InF3(01-12), ligand transfer F* + SOCl2 → Cl* + SOFCl, which hands Cl to a top In atom (originally bonded to 6 F), 1.17 nm² cell by HSE06-D3(BJ)//r2SCAN+rVV10 (remark: not checked against measurements) -> adsorption energy before reaction (negative if bound) -0.60 eV, energy of reaction between the separated reactants and the separated products -0.46 eV, ΔE from separated reactants to adsorbed products, prior to desorption -0.56 eV, energy of the desorbed gaseous product relative to its adsorbed state 0.10 eV
SiO₂(101) surface (α-cristobalite) bearing 4.9 OH/nm² as single silanols, reaction O-Cu(acac)* + H2O → O-Cu(OH)* + Hacac (co-reactant's ligand exchange; following O-H* + Cu(acac)2 → O-Cu(acac)* + Hacac; the grafted Cu is bonded to one O of the surface), 1.63 nm² cell by rev-vdW-DF2//r2SCAN+rVV10 (remark: not checked against measurements) -> adsorption energy before reaction (negative if bound) -0.73 eV, E(separated products) − E(separated reactants) 0.95 eV, energy of the adsorbed products relative to the separated reactants, before desorption 0.23 eV, energy needed to release the adsorbed product into the gas phase 0.72 eV
β-ZrF₄(100) with one extra ZrF₄ unit, ligand transfer F* + AlCl3 → Cl* + AlFCl2, which hands Cl to the added Zr atom (originally bonded to 6 F), 1.54 nm² cell by rev-vdW-DF2//r2SCAN+rVV10 (remark: not checked against measurements) -> adsorption energy before reaction (negative if bound) -1.52 eV, energy of reaction between the separated reactants and the separated products 0.03 eV, ΔE from separated reactants to adsorbed products, prior to desorption -0.91 eV, energy of the desorbed gaseous product relative to its adsorbed state 0.94 eV
H-covered Ge(111) with one adatom bound to each topmost Ge, etch step (*Ge)GeH2Cl + HCl(g) → *GeH + GeH2Cl2(g) (HCl breaking the last Ge-Ge back bond), 1.25 nm² cell by HSE06-D3(BJ)//r2SCAN+rVV10 with a ωB97M-V cluster correction (remark: not checked against measurements) -> reactant adsorption energy (negative if bound) -0.23 eV, net energy change from isolated reactants to isolated products 0.07 eV, reaction energy before product desorption (relative to isolated reactants) -0.25 eV, energy required to desorb the volatile reaction product 0.32 eV
hydrogen-passivated germanium (001) surface with 2×1 periodicity, reaction Si2H6(g) + H* → Si2H5* + H2(g) (exchange with a surface group; the molecule's Si atom gives one of its own H atoms to the leaving group, and takes the surface's) at a surface Sn atom next to Ge, 2.56 nm² cell by ωB97M-V//r2SCAN+rVV10 with a CCSD(T) cluster correction (remark: not checked against measurements) -> adsorption energy before reaction (negative if bound) -0.46 eV, E(separated products) − E(separated reactants) -0.58 eV, energy of the adsorbed products relative to the separated reactants, before desorption -0.65 eV, energy needed to release the adsorbed product into the gas phase 0.07 eV
bare a-Al₂O₃, etch step Cl2(g) → Cl (on 1 Al) + Cl (on 1 O), with the surface's Al-O formed (Cl2 breaking its Cl-Cl bond), 1.11 nm² cell by HSE06-D3(BJ)//r2SCAN+rVV10 (remark: not checked against measurements; one patch of a glass that a learned potential made) -> reactant adsorption energy (negative if bound) -0.54 eV, ΔE_rxn from isolated reactants to product -0.26 eV
H-covered InN(000-1), reaction GaCl3(g) + H* → GaCl2* + HCl(g) (exchange with a surface group; the molecule's Cl atom bonds to the surface group's H atom, and the rest of the molecule stays on the surface) at a surface N atom, H on three top atoms in four, 1.30 nm² cell by rev-vdW-DF2//r2SCAN+rVV10 (remark: not checked against measurements) -> adsorption energy before reaction (negative if bound) -3.12 eV, E(separated products) − E(separated reactants) -0.17 eV, energy of the adsorbed products relative to the separated reactants, before desorption -0.53 eV, energy needed to release the adsorbed product into the gas phase 0.36 eV
(2×1) phase of H-capped Si(001), reaction GeH3SiH3(g) + H* → SiH3* + GeH4(g) (exchange with a surface group; the molecule's Si atom gives one of its own H atoms to the leaving group, and takes the surface's) at a surface Ge atom next to Si, 2.36 nm² cell by r2SCAN+rVV10 (remark: not checked against measurements) -> reactant adsorption energy (negative if bound) -0.36 eV, net energy change from isolated reactants to isolated products -0.27 eV, reaction energy ΔE_r before product desorption, referenced to the separated reactants -0.42 eV, energy change on desorption of the product molecule (adsorbed → gas) 0.15 eV
H-covered 2×2 GaN(0001) with adsorbed N adatoms, reaction Mg(C5H5)2(g) + H* → MgC5H5* + C5H6(g) (exchange with a surface group; the molecule's C atom bonds to the surface group's H atom, and the rest of the molecule stays on the surface) at a surface N adatom, 1.05 nm² cell by ωB97M-V//r2SCAN+rVV10 (remark: not checked against measurements; a bond of the adsorbed molecule has already changed) -> adsorption energy before reaction (negative if bound) -1.20 eV
clean InAs(110), reaction Sb(CH3)3(g) → Sb(CH3)2* + CH3* (dissociative adsorption; Sb(CH3)2 goes to the As atom and CH3 to the In atom) at two bonded surface atoms (bare In and bare As), 1.57 nm² cell by RPBE//r2SCAN+rVV10 (remark: not checked against measurements) -> adsorption energy before reaction (negative if bound) -0.13 eV, energy of reaction, from isolated reactants to product 0.04 eV
hydroxylated monoclinic HfO₂(001) surface bearing 7.6 bridging OH per nm², reaction O-Zr(C5H5)(NMe2)2* + H2O → O-Zr(C5H5)(NMe2)(OH)* + HNMe2 (co-reactant's ligand exchange; following O-H* + ZrCp(NMe2)3 → O-Zr(C5H5)(NMe2)2* + HNMe2; the grafted Zr is bonded to two O and one OH of the surface), 1.06 nm² cell by RPBE//r2SCAN+rVV10 (remark: not checked against measurements) -> reactant adsorption energy (negative if bound) -0.20 eV, net energy change from isolated reactants to isolated products -1.42 eV, reaction energy from separated reactants to separated products at the most favorable site found -2.08 eV, reaction energy ΔE_r before product desorption, referenced to the separated reactants -0.53 eV, energy change on desorption of the product molecule (adsorbed → gas) -0.88 eV
Si(111), with one H on each top Si atom, etch step (*Si)2SiBr2 + Br2(g) → (*Si)SiBr3 + *SiBr (Br2 breaking the Si-Si back bond; once the site has reacted with 1 HBr), 1.15 nm² cell by HSE06-D3(BJ)//r2SCAN+rVV10 (remark: not checked against measurements) -> adsorption energy before reaction (negative if bound) -0.46 eV